Calculated properties

DFT (r2SCAN) predicts that monoclinic Ba2La2O5 (C2/m) has a minimum optical phonon frequency ω_min at the Γ point (imaginary modes negative) of 69.59 cm-1.

DFT (LDA) gives orthorhombic Pb2ZnSSe2 (Imm2) a minimum optical phonon frequency ω_min at the Γ point (imaginary modes negative) of -97.08 cm-1.

MACE-MPA-0 (machine-learned potential) predicts that rhombohedral Pb2Ge2STe3 (R3m) has a minimum optical phonon frequency ω_min at the Γ point (imaginary modes negative) of 25.29 cm-1.

hybrid DFT (HSE06) gives MgMoN2 (P63/mmc) (+3% biaxial strain in the (10-10) plane) a minimum optical phonon frequency ω_min at the Γ point (imaginary modes negative) of 105.7 cm-1.

DFT (r2SCAN) gives monoclinic Pb3Hg2Se3Te2 (Cm) (remark: doubtful: this method may have relaxed the cell to another structure than the given one) a minimum optical phonon frequency ω_min at the Γ point (imaginary modes negative) of 17.59 cm-1.

DFT (r2SCAN) gives weberite-type La3TaO7 (Cmcm) (under uniaxial strain of -0.5% in the [100] direction) a minimum optical phonon frequency ω_min at the Γ point (imaginary modes negative) of -32.31 cm-1, a mean clamped-ion dielectric constant of 4.476 and a directionally averaged long-wavelength refractive index of 2.115.

DFT-PBEsol predicts that tetragonal Hg2Mg2Se3Te (P-4m2) has a minimum optical phonon frequency ω_min at the Γ point (imaginary modes negative) of 15.34 cm-1.

HSE12s predicts that trigonal EuMn2Bi2 (P-3m1) (remark: not the ground state) has a minimum optical phonon frequency ω_min at the Γ point (imaginary modes negative) of 50.37 cm-1.

PET-OMat-S (machine-learned potential) predicts that tetragonal MgSc3Mn2 (P4/mmm) has a minimum optical phonon frequency ω_min at the Γ point (imaginary modes negative) of 87.98 cm-1.

DFT-PBEsol gives orthorhombic Mo3Nb (Cmcm) a minimum optical phonon frequency ω_min at the Γ point (imaginary modes negative) of 171.9 cm-1, an electron-phonon coupling strength λ of 0.280 and a mean free path of electrons at room temperature of 17.15 nm.

DFT (r2SCAN) predicts that GeC (P-6m2) (-3% biaxial strain in the (0001) plane) has a minimum optical phonon frequency ω_min at the Γ point (imaginary modes negative) of 102.6 cm-1.

r²SCAN+D3(BJ) predicts that monoclinic IrSnSe4 (C2/m) (-0.8% equibiaxial strain in (100)) has a minimum optical phonon frequency ω_min at the Γ point (imaginary modes negative) of 63.97 cm-1.